First-principles data

According to transition-state theory on r²SCAN+rVV10, the reaction Ru(PhEt)(Et-chd) → Ru(PhEt)* + Et-chd (Ru(PhEt)(Et-chd) = (1-ethyl-1,4-cyclohexadiene)(ethylbenzene)ruthenium) on non-crystalline Al2O3 with 7.2 surface OH groups per square nanometer (1.11 nm² cell, gas at 10 Pa) (remark: this method missed its lab check on sticking probabilities; a lower path may exist; an upper limit; from a constrained structure, not a true saddle; one patch of a glass that a learned potential made; the slab has a lower form; with estimated vibrations) has an Arrhenius activation energy for reaction from the adsorbed state (250 °C) of 2.52 eV, a log10 of the prefactor of the reaction from the adsorbed state in s⁻¹ at 250 °C of 12.3, a log10 of the rate constant from the adsorbed state in s⁻¹ at 250 °C of -12.1 and a log10 of the reactive sticking probability at 250 °C of -20.4.
According to transition-state theory on HSE06-D3(BJ)//r²SCAN+rVV10, the reaction O-H* + AlMe2(OiPr) → O-AlMe2* + iPrOH (AlMe2(OiPr) = isopropoxodimethylaluminium) on Cu2O(100) with 5.6 bridging OH per nm² (a model of copper's native oxide) (1.43 nm² cell, gas at 10 Pa) (remark: r2SCAN+rVV10 missed its lab check on sticking probabilities; includes a rearrangement of the surface) has an Arrhenius activation energy for reaction from the adsorbed state (250 °C) of 0.39 eV and a log10 of the rate constant from the adsorbed state in s⁻¹ at 250 °C of 9.7.